Computed values

According to r2SCAN meta-GGA, cubic CsGeBr3 (Pm-3m) has a ρ of 4.34 g/cc, an energy relative to competing phases of 21 meV/atom and an atomisation energy per atom of 2.93 eV atom⁻¹.